| crystal | case | method | remark | dispersion (1 s.d.) of zinc 2p core-level shifts among the 21 such sites occupied by zinc [eV] |
|---|---|---|---|---|
| amorphous indium-zinc oxide (1:2 In:Zn) | metal atom (of those within 4 Å) whose 1s level changes most at interstitial H (charge +1) | r2SCAN ΔSCF | not checked against measurements; a learned potential made the glass; some sites aren't minima in HSE06; some sites include a lasting rearrangement of the glass | 0.23 |